Simulation summary

* RuNiGe4 [R-3m, No. 166], neutral Ru-site vacancy (V_Ru), 24-atom cell, from the pure elements: PET-OMat-S (machine-learned potential) defect formation energy 0.9 eV
* beta-GaS [P63/mmc], Cd substituting for Ga, under -2.25% of biaxial strain in the (0001) plane, 1 in 16: SevenNet-0+D3(BJ) (machine-learned potential) substitution energy 1.2 eV
* MnSb2F12, Sb-site Sn (Sn_Sb) in a sheet, 16.7% Sn: r2SCAN+rVV10 net spin moment of the cell 14 μB, largest spin moment on one atom 4.201 μB
* SiH [P-3m1, No. 164], atomically thin sheet, 3 layers: DFT-r2SCAN electron affinity 2.9 eV